Calculated properties

| compound | symmetry | observed | method | result |
|---|---|---|---|---|
| MnV2Si | Fm-3m, cubic | - | MACE-MPA-0 (machine-learned potential) | E_f -0.28 eV/atom |
| zinc-blende GaP | F-43m | band gap = 2.25 eV (p-type) | GW (G0W0 from PBE) | calculated band gap E_g 2.06 eV |